Simulation summary

We ran r²SCAN on the (11-20) surface of CuRhIrBa in R3m (4.3 Å thick) and found that its surface energy is 1.41 J m-2.
When V2Mo2S5Te3 in P3m1 is calculated with HSE06, the mean density of states in a window of roughly ±0.4 eV centred on EF is 0.162 states/eV per atom, the spin polarisation in the vicinity of the Fermi level is 21.77 % and the largest local spin magnetic moment μ_spin is 1.275 μ_B.
When the Zn_In^0 defect (site 1 of 3) in In4Zn3La2Mg in P-4m2 (supercell of 30 atoms) is calculated with WC, the mean density of states in a window of roughly ±0.4 eV centred on EF is 0.376 states/eV per atom.
We ran PBEsol on the (0 0 1) surface of NaCl-type yttrium monoselenide (8.5 Å thick) (remark: doubtful) and found that its vacuum work function is 2.62 eV.
We ran r²SCAN on the Li_Zn defect in Sn2Zn in Fm-3m (1 of 8 replaced) (remark: doubtful) and found that its mean density of states in a window of roughly ±0.4 eV centred on EF is 0.306 states/eV per atom.
We ran WC on Pd3ScYMg in I4/mmm and found that its mean density of states in a window of roughly ±0.4 eV centred on EF is 0.513 states/eV per atom and its excess enthalpy over a mechanical mixture of P4/mmm MgSc2Pd3 and P4/mmm MgY2Pd3 is 18.22 meV per atom.
When the Vac_Ag^0 defect (next to 11 Ag and 1 Rh) in Ag8Rh in I4/mmm (Rh-rich environment, 27 atoms per supercell) is calculated with r2SCAN+D3(BJ)-ATM (remark: doubtful: it includes the strain energy of another functional's geometry), the formation energy E_f is 1.27 eV.
We ran SCAN+rVV10 on the (0 1 0) surface of CuYO3 in Pbcm (12.1 Å thick) and found that its ionization potential is 5.67 eV.
We ran HSE06+D3(BJ) on a nanosheet of NbZrHfS6 in P312 (number of layers: 4) and found that its mean density of states in a window of roughly ±0.2 eV centred on EF is 0.393 states/eV per atom.
We ran PBEsol on GaTi3O in Cmcm (remark: without LO-TO splitting) and found that its highest-frequency Γ mode without LO–TO splitting is 527 cm⁻¹.
When the Pb_Sc defect in AlB2-type scandium diboride in P6/mmm (6.25% Pb doping) is calculated with r²SCAN, the mean density of states in a window of roughly ±0.4 eV centred on EF is 0.265 states/eV per atom.
When the (0 1 0) surface of MnAgBr3 in C2/m (12.2 Å thick) is calculated with HISS, the net spin moment is 1.00 μB/atom.
When a nanosheet of NbInO3 in R-3 (number of layers: 2) is calculated with HSE06, the theoretical band gap is 1.34 eV.
We ran HSE06 on copper(I) tetracyanoborate in P-43m and found that its theoretical band gap is 4.81 eV.
When the (010) surface of La2AlSi in Amm2 (4.5 Å film) is calculated with PBEsol+SOC, the vacuum work function is 2.92 eV.
When the (110) surface of Sc5Pd4Zn in P4/mmm (9.2 Å film) is calculated with HSE06 (remark: doubtful), the mean density of states in a window of roughly ±0.2 eV centred on EF is 0.457 states/eV per atom.